{"formula": "InGaSTe", "sg": "#31", "case": "+3% uniaxial strain along [100], other dimensions held", "xc": "revPBE+D3(BJ)", "remark": "doubtful", "conduction-band effective mass [m_0]": 0.41}